HSE06+D3(BJ) gives monoclinic TiSbSe4 (C2/m) a mean density of states in a window of roughly ±0.2 eV centred on E_F of 0.272 states/eV per atom.